## β-Sn$_{3}$N$_{4}$, (0001)-oriented surface, 3.4 Å thick film
GGA-PBE results
electron affinity: 4.82 eV